Computed values

A complex of substitutional carbon on the nitrogen site and substitutional gallium on the aluminum site (C_N–Ga_Al) in AlN (charge +1, spin 1, about C1 symmetry, nucleus: N with 4 Al at 1.85 to 1.93 Å, 3.14 Å from the atom with the most spin) was studied in PBEsol on HSE06 geometries, where its isotropic hyperfine parameter A_iso of ¹⁴N equals 1.41 MHz, its ¹⁴N anisotropic hyperfine constant b (A∥ = a + 2b) equals 1.70 MHz, its ¹⁴N nuclear quadrupole coupling constant equals 0.42 MHz and its N↑ − N↓ in the atom's Voronoi cell equals 0.064 electrons.
Within RPBE//rev-vdW-DF2, the surface step MoF6* + H* → MoF5* + HF* on Si-terminated tetragonal MoSi2(112) with 7.3 H per nm² already adsorbed (slab area 1.24 × 10⁻¹⁴ cm² per cell) (remark: the layer rearranges into a higher form than its reference, and a lower one may exist; a ligand has nearly left the adsorbed molecule; a lower path, on which other bonds change too, may exist) is found to have an E_a relative to separately adsorbed reactants of 2.42 eV.
gaseous GeMe3(SiH3) (name: trimethyl(silyl)germane) was studied in binary-encounter-Bethe (BEB) theory on G0W0 levels//ωB97X-D3(BJ) (remark: not checked against measurements), where its electron energy at the ionization cross section maximum equals 64 eV.
the gas-phase protolysis AlH(CH3)Cl + HCl → AlHCl2 + CH4 was studied in ωB97X-D3(BJ), where its Al-Cl bond length in the first product (bond formed by the reaction) equals 2.08 Å, its Al–Cl Mayer bond order in the first product (new bond) equals 1.23, its Hirshfeld atomic charge of aluminum in product 1 equals 0.54 e, its length of the newly formed H–C bond in the second product equals 1.10 Å and its H-C Mayer BO (bond formed, product 2) equals 1.00.
Within HSE06, a complex of substitutional boron on the silicon site and substitutional sulfur on the oxygen site (B_Si–S_O) in α-quartz SiO2 (charge +2, spin 1/2, about C1 symmetry, nucleus: B with 3 O at 1.32 to 1.52 Å, part of the defect, 3.53 Å from the atom with the most spin) is found to have a C_Q(¹¹B) of 3.08 MHz, a η of 0.87 and a N↑ − N↓ in the atom's Voronoi cell of 0.000 electrons.
Lu on Hf's site next to Lu on Hf's site in monoclinic HfO2 (P21/c) (net spin 1 μB at charge -1 and 0 μB at charge -2, in a metastable form at charge -1) was studied in HSE06 (remark: one charge is never the lowest (negative U); the pair isn't bound at some charges; the host also self-traps holes; from an extrapolated curve; such barriers missed their lab check, and real ones can be far lower), where its ΔE_b for hole capture, q = -2 (classical, from potential energy curves along the configuration coordinate) equals 0.02 eV and its Marcus barrier for hole capture in charge state -2 equals 0.04 eV.
Within r²SCAN+rVV10, the band of the umbrella of CH3 bonded to N (2 modes per cell) at the reacting site before the step NMe2* + H* → HNMe2 (earlier: HNMe2 dissociates at a bond to H) on clean (110) surface of molybdenum (computational cell 1.1 nm² in area) (remark: such values missed their lab check in r2SCAN+rVV10) is found to have an intensity-weighted ⟨ν̃_harm⟩ of 1444 cm-1 and a harmonic band position after H → D exchange of 1110 cm-1.
Within HSE06 on r²SCAN geometries, an interstitial Y atom in phosphosilicate glass with P/Si ratio 1/8 (in charge state +1, mean value across supercells) (remark: not checked against measurements; the glass is a bond-switching model; a lower path may be missing) is found to have an E_m for migration 10 Å away from the lowest-energy site of 4.94 eV.